crystal; symmetry; system; functional; remark; result
in-layer Cr interstitial defect in free-standing ML 2H-WS2; -; -; HSE06 hybrid DFT; "the same atoms are lower as another defect; a hybrid suits the metal reservoir poorly; not checked against measurements"; ΔH_f(q = 0) vs bcc Cr 5.36 eV
gaseous Pt(CH3)2(CO)2; -; 10 Pa diluted in 100 Pa N2; unimolecular rate theory on r2SCAN-D4//PBE0-D3(BJ); the same calculation in ωB97M-V missed its lab check on main-group rates; "decadic logarithm of the maximum total rate coefficient for single-step unimolecular decomposition in s⁻¹ at 100 °C -4.0; decadic logarithm of the maximum total rate coefficient for single-step unimolecular decomposition in s⁻¹ at 200 °C 0.5; decadic logarithm of the maximum total rate coefficient for single-step unimolecular decomposition in s⁻¹ at 300 °C 3.0; decadic logarithm of the maximum total rate coefficient for single-step unimolecular decomposition in s⁻¹ at 400 °C 4.4; temperature at which the upper bound on the total single-step unimolecular decomposition rate constant reaches 0.01 s⁻¹ 140 °C"
hydrogenated amorphous silicon, with 10% H (modelled as H12Si108); -; one H2 molecule; PBE0-D3(BJ) on r2SCAN+rVV10 geometries; "not checked against measurements; a learned potential made the glass; for the intact gas, which may also react with the glass; in some cells the gas only turns or shifts at the saddle, or the barrier is only a lower bound for its path"; "median of E_TS − E_gas for permeation over 5 cells (TS: highest point of the easiest path through the glass, gas: free-gas reference state) 1.28 eV; diffusion energy barrier ΔE_diff (top of the easiest pathway through the glass, with the lowest-energy site as zero), median value for 5 cells 1.04 eV"
beta-silicon nitride; -; O interstitial defect complexed with an O interstitial defect, charge -1, spin 1/2, about C1 symmetry, nucleus: O with 2 Si at 1.64 to 1.69 Å, part of the defect, 2.24 Å from the atom with the most spin; HSE06 hybrid DFT; -; "¹⁷O Fermi contact term -32.0 MHz; b(¹⁷O) in A∥ = a + 2b -15.2 MHz; ¹⁷O nuclear quadrupole coupling e²Qq/h -4.26 MHz; electric field gradient asymmetry parameter 0.49; integrated spin magnetization in the atom's Voronoi volume 0.082 electrons; integrated s spin density inside the atomic PAW sphere 0.004 electrons"
cobalt aluminide; Pm-3m; freestanding [111]-oriented nanowire, 1.26 nm in diameter,, modeled as a periodic Al27Co27 cell of 54 atoms; DFT (PBEsol); not checked against measurements; "E − E_bulk per atom at 0 K 0.612 eV atom⁻¹; energy relative to bulk, normalised to the nominal surface area (T = 0 K) 2.74 J m-2"
a-In-Zn-O (cation ratio In:Zn = 1:1); -; "O atom (bonded to 2 In and 2 Zn; 3.87 Å from the defect) at an O vacancy holding two H (charge +2; as one H on metal and a hydroxyl; the missing O was bonded to 2 In and 1 Zn; nearest metals Zn at 1.9 Å, In at 2.0 Å, In at 2.3 Å, In at 3.2 Å and In at 3.4 Å)"; HSE06 on r2SCAN geometries; "such values missed their lab check; a learned potential made the glass"; C_Q(¹⁷O) 2.83 MHz
bare (10-10) surface of wurtzite ZnO; -; ligand transfer O* + SO2Cl2 → O-SO2Cl* + Cl*, which hands Cl to a top Zn atom (originally bonded to 3 O), simulation cell with a 1.34 nm² cross-section parallel to the surface; r2SCAN+rVV10; -; "zero-point correction to the activation barrier from the adsorbed state -0.02 eV; zero-point contribution to the energy of the transition state above the separated reactants 0.00 eV; ZPE correction to E_ads before reaction 0.02 eV; ZPE correction to the reaction energy (separated reactants → product) 0.04 eV"
polar orthorhombic (Pca21) ZrO2 with Zn on 3.12% of the cation sites and Mo on 3.12% of the cation sites; -; stress-free, one quasi-random Zr30ZnMoO64 cell, single domain, axis 1 the long one and 3 along the polarization as counted from fluorite; r2SCAN meta-GGA; not checked against measurements; "stiffness coefficient C44 79 GPa; stiffness coefficient C55 70 GPa; stiffness coefficient C66 104 GPa"